Simulation summary

[PBEsol] PtRb4AsP (#12): formation energy from the elements = -0.33 eV per atom